Calculated properties

HSE predicts that Hf_{Al}-V_{O} in α-alumina (space group R-3c, #167) (lowest formation energy configuration for each q) (remark: not checked against measurements) has a transition level above valence band (+1/0) of 5.47 eV, a pressure coefficient of the transition level's height above the valence band (+1/0) of 7 meV/GPa and a pressure coefficient of the transition level's depth below the conduction band (+1/0) of 44 meV/GPa.
G0W0 from r2SCAN + r2SCAN relaxation energies predicts that a Ru_{Zr} center in orthorhombic perovskite lead zirconate (space group Pbam, #55) (remark: less sure for a partly filled d or f shell; the host's gap is unsure; not converged with the cell's size; not checked against measurements) has a transition level above valence band (-1/-2) of 3.05 eV.
r2SCAN+rVV10 gives substitutional La on the Mo site in freestanding 2H-MoSe2 monolayer (remark: such values missed their lab check) a transition level above valence band (-1/-2) of 1.55 eV, a transition level below conduction band (-1/-2) of 0.02 eV and a transition level relative to the vacuum level (-1/-2) of -4.03 eV.
r2SCAN with HSE06 band edges + a polaron self-interaction correction predicts that Ag on Al's site in Al7BN8 (space group Cm) (an ordered alloy, on the 4b site with 4 N neighbours at a mean 1.90 Å) (remark: less sure for a partly filled d or f shell; may be too deep; the host's gap may be too narrow) has a transition level above valence band (-1/-2) of 2.60 eV and a transition level below conduction band (-1/-2) of 2.49 eV.
PBEsol on r2SCAN geometries predicts that interstitial Y in Si-rich a-SiN:H (13 at.% H) (mean of per-cell minimum-energy sites) (remark: not checked against measurements; the glass is a bond-switching model; a charge between them is left out, as it didn't stay on the guest) has a transition level above valence band (+3/+1) of 0.02 eV.
r2SCAN+rVV10 with HSE06 band edges predicts that a S_{Se} center in orthorhombic antimony selenide (space group Pnma, #62) (substitutional on Wyckoff letter c (multiplicity 4), antimony coordination number 3, mean neighbour distance 2.76 Å) (remark: a charge may not be stable) has a transition level above valence band (+2/0) of 0.03 eV and a transition level below conduction band (+2/0) of 1.39 eV.
DD-r2SCAN predicts that S on O's site next to a vacancy of Zn in wurtzite ZnO (space group P63mc) (in its lowest form at each charge) (remark: not checked against measurements) has a transition level above valence band (+1/0) of 1.44 eV, a pressure coefficient of the transition level's height above the valence band (+1/0) of -25 meV/GPa and a pressure coefficient of the transition level's depth below the conduction band (+1/0) of 40 meV/GPa.
r2SCAN+rVV10 on r2SCAN geometries predicts that amorphous Na2Si2O5 with one added Mo atom (mean of per-cell minimum-energy sites) (remark: not checked against measurements; a learned potential made the glass) has a transition level above valence band (+3/+2) of 1.65 eV, a transition level above valence band (+2/+1) of 2.81 eV and a transition level above valence band (+1/0) of 2.94 eV.
r2SCAN with HSE06 band edges gives Si on La's site in rhombohedral LaAlO3 (space group R-3c) (remark: r2SCAN misplaces the host's 4f levels; the host's gap may be too narrow; this method missed its lab check) a transition level above valence band (+1/-1) of 3.50 eV and a transition level below conduction band (+1/-1) of 1.82 eV.
r²SCAN predicts that N on O's site in ZrSiO4 (space group I41/amd) (net spin 1 μB at charge +2 and 0 μB at charge +1, in a metastable form at charge +1) (remark: one charge is never the lowest (negative U); the same atoms are lower as another defect; this method missed its lab check) has a transition level above valence band (+2/+1) of 0.67 eV and a transition level below conduction band (+2/+1) of 4.56 eV.
HISS gives an As_{Zr} center in monoclinic zirconia (M_tot = 0 μ_B at q = +1, M_tot = 1 μ_B at q = 0) (remark: one charge is never the lowest (negative U); this method missed its lab check) a transition level above valence band (+1/0) of 3.46 eV and a transition level below conduction band (+1/0) of 2.68 eV.
r²SCAN gives a Hg_{Ti} center in antiferrodistortive strontium titanate (total magnetic moment 0 μB for q = 0 and 1 μB for q = -1, metastable configuration at q = 0) (remark: one charge is never the lowest (negative U); depends on the cell's size; may include a distortion of the host itself; this method missed its lab check) a transition level above valence band (0/-1) of 0.55 eV and a transition level below conduction band (0/-1) of 1.75 eV.
r2SCAN+rVV10+SOC predicts that Ga on In's site beside a vacancy of Se in free-standing monolayer InSe (remark: such values missed their lab check) has a transition level above valence band (0/-1) of 1.89 eV, a transition level below conduction band (0/-1) of 0.16 eV, a transition level relative to the vacuum level (0/-1) of -4.35 eV, a transition level above valence band (-1/-2) of 2.60 eV, a transition level below conduction band (-1/-2) of -0.55 eV and a transition level relative to the vacuum level (-1/-2) of -3.64 eV.
r²SCAN gives Al on Hf's site next to Si on Hf's site in HfO2 (space group Pca21) (in its lowest form at each charge) (remark: not checked against measurements) a transition level above valence band (-1/-3) of 4.40 eV, a pressure coefficient of the transition level's height above the valence band (-1/-3) of 25 meV/GPa and a pressure coefficient of the transition level's depth below the conduction band (-1/-3) of -14 meV/GPa.
r²SCAN predicts that Ta_{Hf}-H_{i} in HZO (HfZrO4) (space group Pc, #7) (M_tot = 0 μ_B at q = +2, M_tot = 1 μ_B at q = +1) (remark: one charge is never the lowest (negative U); the pair isn't bound at some charges; this method missed its lab check) has a transition level above valence band (+2/+1) of 3.74 eV and a transition level below conduction band (+2/+1) of 0.72 eV.
r²SCAN predicts that F_{O}-V_{O} in α-quartz germanium dioxide (space group P3_121, #152) (lowest formation energy configuration for each q) (remark: its two charges lie on unlike sites or axes; not checked against measurements) has a transition level above valence band (+1/-1) of 3.20 eV, a pressure coefficient of the transition level's height above the valence band (+1/-1) of -10 meV/GPa and a pressure coefficient of the transition level's depth below the conduction band (+1/-1) of 52 meV/GPa.
HSE06 on r2SCAN geometries predicts that amorphous La2Si2O7 with one added Rh atom (mean of per-cell minimum-energy sites) (remark: not checked against measurements; a learned potential made the glass) has a transition level above valence band (+3/+2) of 1.87 eV, a transition level above valence band (+2/+1) of 2.57 eV, a transition level above valence band (+1/0) of 3.60 eV and a transition level above valence band (0/-1) of 4.05 eV.
HSE gives interstitial Pd in Zn2SnO4 (space group P4122) (remark: a lower state may be missing; less sure for a partly filled d or f shell; the host's gap may be too narrow; this method missed its lab check) a transition level above valence band (+4/+3) of 0.62 eV, a transition level below conduction band (+4/+3) of 2.69 eV, a transition level above valence band (+3/+2) of 1.23 eV, a transition level below conduction band (+3/+2) of 2.08 eV, a transition level above valence band (+2/+1) of 1.97 eV and a transition level below conduction band (+2/+1) of 1.34 eV.
r2SCAN with HSE06 band edges gives a P_{i} center in boron carbide (B4C) (space group Cm, #8) (remark: a lower state may be missing; an unsure finite-size correction; the host's gap may be too narrow) a transition level above valence band (+3/+1) of 0.48 eV and a transition level below conduction band (+3/+1) of 3.31 eV.
r2SCAN with HSE06 band edges predicts that a Ba_{In} center in InAl3P4 (space group P-43m, #215) (ordered alloy) (remark: the host's gap may be too narrow; this method missed its lab check) has a transition level above valence band (+1/0) of 0.66 eV, a transition level below conduction band (+1/0) of 1.74 eV, a transition level above valence band (0/-1) of 1.13 eV and a transition level below conduction band (0/-1) of 1.28 eV.
DD-r2SCAN predicts that a C_{O} center in periclase (magnesium oxide) (M_tot = 0 μ_B at q = +6, M_tot = 1 μ_B at q = +5) (remark: it has rearranged away from the named sites; one charge is never the lowest (negative U); an unsure charge correction) has a transition level above valence band (+6/+5) of 1.03 eV and a transition level below conduction band (+6/+5) of 7.59 eV.
G0W0 from r2SCAN + r2SCAN relaxation energies predicts that a Ce_{Al} center in GaAl7N8 (space group Cm, #8) (chemically ordered alloy, 4b site, 4 N neighbors, mean bond length 1.89 Å) (remark: less sure for a partly filled d or f shell; the host's gap may be too narrow; a doubtful quasiparticle; not converged with the cell's size; not checked against measurements) has a transition level above valence band (+1/0) of 2.91 eV.
r²SCAN predicts that vanadium on the Si site neighboring a Si vacancy in 4H-silicon carbide (space group P6_3mc, #186) (lowest formation energy configuration for each q) (remark: the spin is unsure; not checked against measurements) has a transition level above valence band (-2/-3) of 2.45 eV, a pressure coefficient of the transition level's height above the valence band (-2/-3) of 14 meV/GPa and a pressure coefficient of the transition level's depth below the conduction band (-2/-3) of -12 meV/GPa.
DD-RSH-CAM predicts that an As_{Mg} center in Mg3CdTe4 (space group P-43m, #215) (ordered alloy) (remark: spin-orbit coupling matters here, and is left out) has a transition level above valence band (+1/0) of 1.92 eV, a transition level below conduction band (+1/0) of 1.43 eV, a transition level above valence band (0/-1) of 2.38 eV, a transition level below conduction band (0/-1) of 0.98 eV, a transition level above valence band (-1/-2) of 3.05 eV and a transition level below conduction band (-1/-2) of 0.30 eV.
HSE gives Ga_{Si}-S_{Si} in c-silicon (M_tot = 0 μ_B at q = +1, M_tot = 1 μ_B at q = 0) a transition level above valence band (+1/0) of 0.97 eV and a transition level below conduction band (+1/0) of 0.17 eV.
r2SCAN+rVV10 with HSE06 band edges predicts that a Pd_{i} center in rhombohedral bismuth selenide (remark: a lower state may be missing; spin-orbit coupling matters here, and is left out; less sure for a partly filled d or f shell; a charge may not be stable; this method missed its lab check) has a transition level above valence band (+2/+1) of 0.23 eV, a transition level below conduction band (+2/+1) of 0.58 eV, a transition level above valence band (+1/0) of 0.45 eV and a transition level below conduction band (+1/0) of 0.36 eV.
dielectric-dependent range-separated hybrid r2SCAN gives P on S's site in free-standing monolayer WS2 (2H) under 2% biaxial tension (remark: such values missed their lab check) a transition level above valence band (0/-1) of 0.94 eV, a transition level below conduction band (0/-1) of 1.48 eV and a transition level relative to the vacuum level (0/-1) of -5.38 eV.
DD-r2SCAN gives As on N's site in wurtzite AlN (space group P63mc) (net spin 2 μB at charge +2 and 1 μB at charge +1) (remark: the spin is unsure) a transition level above valence band (+2/+1) of 1.03 eV and a transition level below conduction band (+2/+1) of 5.62 eV.
r2SCAN+rVV10 with HSE06 band edges predicts that a Mg_{Mo} center in 2H-molybdenum ditelluride has a transition level above valence band (0/-1) of 0.37 eV, a transition level below conduction band (0/-1) of 0.82 eV, a transition level above valence band (-1/-2) of 0.85 eV and a transition level below conduction band (-1/-2) of 0.34 eV.
r2SCAN+rVV10 with HSE06 band edges gives interstitial N in stibnite Sb2S3 (space group Pnma) (remark: a lower state may be missing; an unsure finite-size correction; a charge may not be stable) a transition level above valence band (+5/+4) of 0.41 eV and a transition level below conduction band (+5/+4) of 1.42 eV.
HSE predicts that Al on Ga's site next to a vacancy of Zn in InGaZnO4 (space group P2/m) (with its cations ordered, net spin 1 μB at charge +1 and 0 μB at charge 0) (remark: one charge is never the lowest (negative U)) has a transition level above valence band (+1/0) of 1.30 eV and a transition level below conduction band (+1/0) of 1.72 eV.
HISS gives C_{As}-V_{As} in zincblende gallium arsenide (M_tot = 0 μ_B at q = +2, M_tot = 1 μ_B at q = +1) (remark: one charge is never the lowest (negative U); this method missed its lab check) a transition level above valence band (+2/+1) of 0.67 eV and a transition level below conduction band (+2/+1) of 1.05 eV.